Calculated properties

compound	system	method	remark	result
gaseous Rh(CO)3(NO)⁺	doublet, cation of: tricarbonyl(nitrosyl)rhodium	ωB97X-D3(BJ)	-	zero-point energy 0.858 eV
a-SiO₂ with 4.1 surface OH sites per nm²	band of the bend of OH bonded to Si (the highest in wavenumber of 4 such; one mode per cell) at the reacting site before the step O-H* + Hf(NEtMe)4 → O-Hf(NEtMe)3* + HNEtMe, 1.5 nm² supercell	r2SCAN+rVV10	such values missed their lab check in r2SCAN+rVV10; one small patch, and a learned potential made the glass	harmonic wavenumber 1142 cm-1; harmonic wavenumber with D in place of H 856 cm-1
a shorted capacitor of tetragonal (P4mm) PbTiO3 (001) between Pt(001) electrodes	17 cation planes thick, ending in TiO2, fcc Pt strained to fit the film, abrupt single-domain model, with Zr in place of all the outermost cations at its top interface, at the bottom electrode	r2SCAN+rVV10	this method missed its lab check; a band edge is near the Fermi level in r2SCAN+rVV10, so carriers may spill into the film; includes any change in the interface's bonding	change in the electron barrier on polarization switching (pointing away from the electrode minus toward it) 0.53 eV; change in the electron barrier on polarization switching (pointing away from the electrode minus toward it, scaled to a thick film) 0.50 eV; effective screening length 0.024 Å
amorphous InGaZnO₄	Ga atom (bonded to 4 O; 3.97 Å from the defect) at interstitial H (charge +1; as a hydroxyl; nearest metals Zn at 2.2 Å, Zn at 2.4 Å, Zn at 2.7 Å, In at 2.7 Å and In at 2.9 Å)	r2SCAN	such values missed their lab check; a learned potential made the glass	quadrupole coupling C_Q of ⁷¹Ga 7.5 MHz; field-gradient asymmetry η 0.74